r2SCAN+rVV10 predicts that ZnTe (space group P6422) has a bulk modulus B0 of 57 GPa. In the lab, ZnTe (zincblende, F-43m) shows a bulk modulus of 51 GPa.
DFT-r2SCAN gives tetragonal Ruddlesden–Popper Ca3Mn2O7 a bulk modulus B0 of 173 GPa.
DFT-r2SCAN gives Ge(TeO3)2 (space group P2_1/c) a bulk modulus B0 of 39 GPa.
DFT-r2SCAN predicts that B2 LaMg (space group Pm-3m) has a bulk modulus B0 of 34 GPa.
DFT-r2SCAN predicts that Ag2ZnSiTe4 (space group I-42m) has a bulk modulus B0 of 47 GPa.
DFT-r2SCAN predicts that ZrRhAs (space group F-43m) has a bulk modulus B0 of 160 GPa.
r2SCAN+rVV10 predicts that calcium indate (CaIn2O4) (space group Fd-3m) has a bulk modulus B0 of 140 GPa.
DFT-r2SCAN gives titanium palladium germanide (Ti6PdGe) (space group Pm-3) a bulk modulus B0 of 137 GPa.
DFT-r2SCAN gives titanium copper silicide (Ti2CuSi4) (space group Cmcm) a bulk modulus B0 of 139 GPa.
DFT-r2SCAN predicts that Cu2CdSiTeS3 (space group Cm) has a bulk modulus B0 of 71 GPa.
DFT-r2SCAN gives Ni3Rh13 (space group Amm2) a bulk modulus B0 of 258 GPa.
DFT-r2SCAN predicts that YSc2O4 (space group Cmcm) has a bulk modulus B0 of 184 GPa.
DFT-PBEsol gives niobium cobalt boride (NbCoB3) (space group Cmcm) a bulk modulus B0 of 307 GPa.
DFT-r2SCAN gives cubic Laves phase CaIr2 a bulk modulus B0 of 180 GPa.
DFT-r2SCAN gives Mn2Co3Ga intermetallic (space group Cmmm) a bulk modulus B0 of 165 GPa.
DFT-r2SCAN predicts that scandium manganese germanide (Sc7Mn6Ge8) (space group I4/mmm) has a bulk modulus B0 of 87 GPa.